First-principles data

Task: estimate the HSE06 result for the Ge(Si)–B(C) center in 4H-carborundum (ground-state configuration in each charge state) (remark: the spin is unsure; not checked against measurements).
Answer: (+1/0) charge transition level above the VBM 0.19 eV, ∂(ε(+1/0) − E_VBM)/∂P 1 meV/GPa and d[EC − ε(+1/0)]/dP 1 meV/GPa

Q: What does r2SCAN give for a Zn atom (bonded to 4 O; 3.85 Å from the defect) at an O vacancy (charge 0; the missing O was bonded to 2 In and 1 Zn; nearest metals In at 2.0 Å, In at 2.1 Å, Zn at 2.6 Å, Zn at 2.8 Å and Zn at 3.4 Å) in amorphous In-Zn-O with In:Zn = 1:3 (remark: such values missed their lab check; a learned potential made the glass; it may ionize in a larger cell)?
A: The QCC C_Q for Zn-67 is -16.4 MHz and the asymmetry ηQ of the quadrupole coupling tensor is 0.45.

Task: estimate the PBEsol ΔSCF on r²SCAN+rVV10 geometries result for a surface Si atom (bonded to 4 O, and to N of the adsorbate; 3.0 Å below the adsorbate-free surface's top heavy atom) beside intact adsorbed (3-aminopropyl)triethoxysilane on a-SiO2 (4.1 F/nm²) (θ = 0.69 nm⁻²) (remark: its lab check passed, but had no case like this; one small patch, and a learned potential made the glass; the surface is metastable, as it has a lower form).
Answer: Si 2p3/2 binding energy (referenced to the vacuum level of the adsorbate-free surface, calibrated to one measured line) 108.99 eV and silicon 2p3/2 core-electron binding energy shift (ΔCEBE) from the same level in the substrate -0.26 eV

Q: What does LAK on r²SCAN geometries give for an O atom (bonded to 3 In and 1 Zn at 2.04 to 2.27 Å) in amorphous multicomponent oxide with In, Ga and Zn cations in a mole ratio of 5:1:3 (quenched structure 6, no defects) (remark: such values missed their lab check; a learned potential made the glass)?
A: The C_Q(¹⁷O) is 1.71 MHz.

Q: What does r²SCAN+rVV10 on r²SCAN geometries give for one impact of a neutral 50 eV Ar atom on fluorinated monoclinic HfO2(-111), with 18.3 F per nm² (incident along the normal, aimed at a point 0.1 Å from the highest Hf atom, on a line that passes 0.54 Å from F 1.8 Å above the top and 0.10 Å from Hf at the top, slab at 0 K) (remark: not checked against measurements; one trajectory, not a mean)?
A: The net energy change of the relaxed slab plus any departed species at rest, relative to the pristine slab and the free projectile is 8.05 eV.

Q: What does rev-vdW-DF2 give for CH3N(CH)CH3 adsorbed on Al/Cu-terminated θ-CuAl2(101)?
A: The smallest bond length between C of the adsorbate and Al of the surface is 1.97 Å, the smallest bond length between C of the adsorbate and Cu of the surface is 1.99 Å, the smallest bond length between N of the adsorbate and Al of the surface is 2.07 Å and the longest carbon-nitrogen bond length in the adsorbate is 1.50 Å.

Task: estimate the r2SCAN result for a V_O–S complex near the o-Hf0.5Zr0.5O2(100)/a-SiO2 interface (0.3 Å beyond interface 1, inside orthorhombic Hf0.5Zr0.5O2) (remark: one site in one model; the same calculation in HSE06 missed its lab check).
Answer: (+2/0) charge transition level above the VBM of orthorhombic Hf0.5Zr0.5O2 1.78 eV

Q: What does r²SCAN + transition-state theory with a kT/h prefactor give for a Ge dangling bond (backed by three Ge) near the interface of GeO2 on Ge(001) (0.9 Å into the Ge from interface 1, total charge +1, reaction: Ge-H → bare Ge + H in a nearby bond) (remark: one path at one site in one model; a carrier stays in the bands, so the reacting atoms have another charge; not checked against measurements)?
A: The log10 of the ZPE-corrected forward rate constant in s⁻¹ at 125 °C is -10.8, the log10 of the ZPE-corrected forward rate constant in s⁻¹ at 400 °C is -0.9, the log10 of the ZPE-corrected reverse rate constant in s⁻¹ at 125 °C is 4.2 and the log10 of the ZPE-corrected reverse rate constant in s⁻¹ at 400 °C is 8.0.

Q: What does r2SCAN give for a Ga atom (bonded to 5 O; 2.40 Å from the defect) at interstitial H (charge -1; as a hydroxyl; nearest metals Ga at 2.4 Å, Ga at 2.6 Å, Ga at 2.8 Å, Ga at 2.8 Å and Ga at 2.9 Å) in amorphous Ga2O3 (remark: such values missed their lab check; a learned potential made the glass; metals trap two of the electrons)?
A: The quadrupole interaction constant C_Q of the ⁷¹Ga nucleus is 15.3 MHz and the asymmetry ηQ of the quadrupole coupling tensor is 0.39.

Task: estimate the r2SCAN result for N on O's site next to Si on La's site in hexagonal La2O3 (space group P-3m1) (in its lowest form at each charge) (remark: not checked against measurements).
Answer: lowest eigenvalue of the elastic dipole tensor in charge state -2, with the Fermi level at the VBM (positive for lattice expansion) 2.3 eV, P2 (principal elastic dipole components ordered P1 ≤ P2 ≤ P3, positive = expansive), q = -2, EF = E_VBM 4.9 eV and P1 in the -2 charge state for EF = Ev (elastic dipole principal values ordered P1 ≥ P2 ≥ P3, positive for dilatation of the crystal) 9.7 eV

Q: What does DD-PBE0 on HSE06 geometries give for Rh on Hf's site in HfZrO4 (space group Pc) (polar orthorhombic phase, Hf and Zr in alternate (001) planes, charge +1, spin 1, about C1 symmetry, nucleus: Zr with 7 O at 2.03 to 2.33 Å, 3.4 Å from the atom with the most spin) (remark: hardly checked against measurements for such a metal; the isotropic part is numerically unsure by about 3 MHz; the isotropic part lacks core polarization)?
A: The ⁹¹Zr isotropic hyperfine coupling constant is -5.50 MHz.

Task: estimate the HSE06 (partly with r²SCAN force constants) + T-matrix and Boltzmann transport result for a Cu(Mg) center in magnesium monoxide (1 × 10²⁰ cm⁻³ neutral defects, each with 1 unpaired spin) (remark: the same calculation in r2SCAN missed its lab check; leaves out scattering by the defect's spin or reorientation; from a small supercell, whose images affect the defect strongly).
Answer: thermal conductivity (lattice part, 200 K) 58.7 W m⁻¹ K⁻¹, thermal conductivity (lattice part, 400 K) 32.2 W m⁻¹ K⁻¹ and thermal conductivity (lattice part, 600 K) 21.2 W m⁻¹ K⁻¹

Task: estimate the PBEsol on HSE06 geometries result for the Ge(Zr)–C(O) center in m-zirconium oxide (charge +1, spin 1/2, on the O site with 4 Zr at a mean 2.21 Å, about C1 symmetry, nucleus: C with 1 O at 1.41 Å, 1 Ge at 1.90 Å and 2 Zr at 2.33 to 2.72 Å, part of the defect and with the most spin) (remark: this charge is never the stable one).
Answer: A_iso(¹³C) 77.3 MHz, b(¹³C) (where A∥ = a + 2b) 61.2 MHz and N↑ − N↓ in the atom's Voronoi cell 0.660 electrons

Task: estimate the rev-vdW-DF2//r²SCAN+rVV10 result for the etch step (*Si)3Si(CH3) + H2O(g) → (*Si)2Si(CH3)(OH) + *SiH (H2O breaking the Si-Si back bond) on Si(111) with a monolayer of H (one on each outermost Si atom) (A_cell = 1.15 nm²) (remark: not checked against measurements).
Answer: energy of adsorption before reaction (negative = favourable) -0.13 eV and product energy minus the sum of the isolated reactant energies 0.30 eV

Q: What does r2SCAN give for interstitial Ag in BN (space group F-43m) (remark: the spin is unsure; a lower state may be missing)?
A: The unpaired electron count at charge +2 is 1 and the μ_Ag in the PAW sphere at defect charge state q = +2 is 0.32 Bohr magnetons.

Q: What does ωB97M-V//ωB97X-D3(BJ) give for the gas-phase insertion pathway from RhCl(CO)2 + SiHCl to Rh(SiHCl2)(CO)2 (remark: this method missed its lab check on transition metals' reaction enthalpies; an atom bridges the metal and another atom in the product)?
A: The reaction enthalpy ΔHr (298 K) is -268.5 kJ mol⁻¹, the ΔGr at 1 bar and 100 °C is -203.5 kJ mol⁻¹, the ΔGr at 1 bar and 200 °C is -185.6 kJ mol⁻¹, the ΔGr at 1 bar and 300 °C is -167.7 kJ mol⁻¹ and the ΔGr at 1 bar and 400 °C is -149.9 kJ mol⁻¹.

Task: estimate the r2SCAN result for an O vacancy with added H and NH2 near the interface of SiO2 on Si(001) (model 2) (0.8 Å into the Si from interface 1) (remark: one site in one model; a metastable level in HSE06; a lower structure may be missing; the same calculation in HSE06 missed its lab check).
Answer: energy of the +2/+1 charge transition level above the valence-band maximum of silicon 0.04 eV

Q: What does RPBE give for a lone Ta adatom on stepped Ru(0001) at the B step (triangular microfacet) (remark: the same calculation in r2SCAN+rVV10 missed its lab check on metal adatoms)?
A: The energy change on adsorbing a free atom at the step's foot (negative if bound) is -7.656 eV.

Task: estimate the LC-ωPBE-D3(BJ)/SMD//B3LYP-D4 result for F⁻ attack on a Si(OH)2F-OSiH3 cluster representing SiO2 with Si–O bond rupture in aqueous medium (2 extra explicit H2O, [etchant] = 1 M, associative pathway) (remark: this method missed its lab check).
Answer: relative Gibbs energy of the pre-reactive complex (25 °C, separated reactants as zero) -0.1 kJ mol⁻¹, ΔG‡(TS1) vs. separated reactants (Si–F formation, 25 °C) 11.9 kJ mol⁻¹, G_rel of the intermediate (adduct, 25 °C, separated reactants as reference) -6.6 kJ mol⁻¹, G(TS2) − G(separated reactants) for the Si–O bond-breaking step at 25 °C 50.1 kJ mol⁻¹ and Gibbs free energy of the product complex relative to the separated reactants at 25 °C 4.4 kJ mol⁻¹

Q: What does LAK on r²SCAN geometries give for an O atom (bonded to 2 In and 2 Zn; 3.41 Å from the defect) (the lower in coupling of 2 such) at an O vacancy (charge +2; the missing O was bonded to 1 In, 1 Ga and 2 Zn; nearest metals Zn at 2.6 Å, In at 2.6 Å, Ga at 2.7 Å, Zn at 2.8 Å and Ga at 3.2 Å) in amorphous multicomponent oxide with In, Ga and Zn cations in a mole ratio of 1:1:4 (remark: such values missed their lab check; a learned potential made the glass)?
A: The C_Q(¹⁷O) is -2.82 MHz.

Q: What does r²SCAN+rVV10 give for the reaction C=C + HCl → C(Cl)-CH of one molecule with one C=C bond in amorphous C96H54 (a-C:H, [H] = 36 at.%) (at one 1.32 Å bond picked as typical, with the attacked C bonded to 3 C, and the double bond's other C to 3 C at angles of 116° and 126° to the bond, in the product) (remark: the glass is a bond-switching model)?
A: The atoms-in-molecules (AIM) charge on the C undergoing attack is 0.08 e, the AIM charge on the double bond's other C is 0.00 e, the Bader charge of the molecule-derived Cl is -0.29 e and the QTAIM charge of the transferred H atom is 0.06 e.

Task: estimate the optB88-vdW//rev-vdW-DF2 result for SiH3SiHSiH3 on iPr-amd-precovered Ni/Si-terminated NiSi(111) (1.3 iPr-amd/nm²) (1.54 nm² cell, iPr-amd: N,N'-diisopropylacetamidinate) (remark: the same calculation in rev-vdW-DF2 missed its lab check on clean surfaces; an adsorbed state may be short-lived).
Answer: formation energy relative to SiH4(g) and H2(g) -1.01 eV

Task: estimate the rev-vdW-DF2 result for the elementary reaction WOF4* → WOF3* + F* on Si-terminated WSi2(112) (tetragonal phase) at a preadsorbed Si coverage of 14.5 nm⁻² (slab cell with a surface area of 1.24 nm²) (remark: this method missed its lab check on clean surfaces' barriers; the search may have missed a lower arrangement of the layer; the clean surface's value is doubtful; it binds differently on the clean surface).
Answer: TS energy shift, covered minus clean surface, gas-referenced 0.20 eV

Q: What does HSE06 give for a Rh(Ge) center in argutite (germanium oxide) (charge 0, spin 1/2, about D2h symmetry, nucleus: Rh with 6 O at 1.93 to 1.95 Å, part of the defect and with the most spin)?
A: The N↑ − N↓ in the atom's Voronoi cell is 0.691 electrons, the Ns↑ − Ns↓ in the atom's PAW sphere is 0.003 electrons, the net p-electron spin within the atom's projector augmented-wave sphere is 0.001 electrons and the d-orbital spin population in the atom's PAW sphere is 0.683 electrons.

Task: estimate the r²SCAN+rVV10 result for the band of the C-C stretch of CH bonded to two C and Ru (mixed with the bend of CH bonded to two C and Ru; C-C stretch of CH2 bonded to two C; the highest in wavenumber of 4 such; one mode per cell) at the reacting site after the step Ru(EtCp)2 → C14H17Ru* + H* (Ru(EtCp)2 dissociates at a C-H bond of an ethyl's CH3) on Ir(111) surface with a (2×2) overlayer of O in fcc hollows at 0.25 ML coverage (1.0 nm² per periodic cell) (remark: the product may have lower forms).
Answer: d_avg of the bonds involved in the stretching mode 1.432 Å, longitudinal Cartesian force constant between the bonded atoms 26.8 eV/Å² and assigned motion's contribution to the vibrational band 31 %

Q: What does rev-vdW-DF2 on r²SCAN+rVV10 geometries give for the reaction Ge-Se + NH3 → Ge-NH2 + H-Se of one molecule with one Ge-Se bond in non-crystalline GeSe2 (at one 2.4 Å bond picked for a low product, with the attacked Ge bonded to 4 Se, and the leaving Se to 1 Se and 1 Ge at an angle of 108° to the bond) (remark: barely checked against measurements; a learned potential made the glass; probably about 0.2 eV too low, to judge by coupled cluster on molecules; the highest of 2 saddles; a higher saddle may lie on the way)?
A: The energy of the transition state with respect to the separated reactants (free molecule and glass) is 0.45 eV and the barrier height from the molecule's lowest-energy configuration adjacent to the bond is 0.24 eV.

Q: What does HSE06-D3//r²SCAN+rVV10 give for HBr adsorbed on a chlorinated α-Al2O3(0001) surface with 5.1 Cl per nm² in terminal sites and 5.1 OH per nm² in bridging sites (adsorbed without dissociation, 0.73/nm²) (remark: not checked against measurements)?
A: The adsorption energy, defined as E(adsorbate/surface) − E(surface) − E(free adsorbate) is -0.20 eV.

Q: What does HSE06 give for the V(P)–Si(In) center in indium monophosphide (charge +1, spin 1/2, about Cs symmetry, nucleus: P with 1 Si at 2.28 Å and 3 In at 2.61 to 2.62 Å, 2.28 Å from the atom with the most spin, mean of 3 alike) (remark: the isotropic part lacks core polarization)?
A: The ³¹P HFC Axx (principal value of smallest magnitude) is 45.6 MHz, the intermediate-magnitude principal value of the ³¹P hyperfine tensor is 50.6 MHz and the ³¹P principal hyperfine coupling constant (largest in magnitude) is 103 MHz.

Q: What does HSE06-D3(BJ)//r²SCAN+rVV10 with a ωB97M-V cluster correction give for the etch step (*N)3SiF + HF(g) + NH3(g) → (*N)2SiF2 + *NH + NH3(g) (HF breaking the Si-N back bond, with NH3 as the proton's relay) on β-Si3N4(10-10) with 4.5 NH2 and 4.5 NH per nm² (1.32 nm² cell) (remark: not checked against measurements; a better way to the gas may need less)?
A: The E_des of the gaseous product is 0.45 eV.

Q: What does RPBE + harmonic transition-state theory on rescaled rev-vdW-DF2 geometries and vibrations give for outward diffusion of H at the TiN(100) surface (1.4 H atoms per nm², from the lowest-energy site 2.15–4.3 Å below the surface to the lowest-energy site up to 2.15 Å below it, without tunneling) (remark: not checked against measurements)?
A: The log₁₀[k(200 °C)/s⁻¹] is 5.9, the log₁₀[k(300 °C)/s⁻¹] is 7.2 and the log₁₀[k(400 °C)/s⁻¹] is 8.1.

Q: What does LAK on r²SCAN geometries give for an O atom (bonded to 2 In and 1 Zn; to 3 In and 1 Zn without the defect; 3.24 Å from the defect) at an O vacancy (charge 0; the missing O was bonded to 3 In; nearest metals In at 1.5 Å, In at 2.2 Å, In at 2.6 Å, In at 3.5 Å and Zn at 3.5 Å) in amorphous multicomponent oxide with In, Ga and Zn cations in a mole ratio of 5:1:6 (remark: such values missed their lab check; a learned potential made the glass; includes a lasting rearrangement of the glass)?
A: The C_Q(¹⁷O) is 1.81 MHz.

Q: What does r2SCAN give for fluorine incorporated in place of oxygen in an amorphous InGaZnO4 network quenched at 3 kelvin per picosecond (O site with bonds of 1.96 Å to Zn, 2.02 Å to Ga, and 2.19 and 2.26 Å to In before substitution) (remark: a learned potential made the glass; not checked against measurements; one site in one model)?
A: The Fermi level, counted upwards from the conduction band minimum, at which the ion takes two electrons and parts into a neutral O vacancy and a distant ion (charge +1) is 0.86 eV.